Simulation summary

| formula | space group | case | theory | V/N [A^3/atom] |
|---|---|---|---|---|
| GaSiTi | Cmcm | +2.4% (001) biaxial strain | SevenNet-0 (machine-learned potential) | 15 |